First-principles data

With LDA, we obtain for InPd [Pm-3m] (remark: doubtful) a N(E) within ~0.4 eV of EF of 0.361 states/eV per atom.

Calculations on Pd2Al3Sn [Pn-3m, no. 224] with SCAN+rVV10 yield a N(E) within ~0.4 eV of EF of 0.335 states/eV per atom.